First-principles data

formula & symmetry & functional & unit-cell parameter a [Å] & theoretical density [g cm⁻³] & average nearest-neighbor distance ⟨d$_{NN}$⟩ [Å] \\
\hline
MoNbNiRu & F-43m, #216 & DFT (PBEsol) & 6.095 & 10.22 & 2.639 \\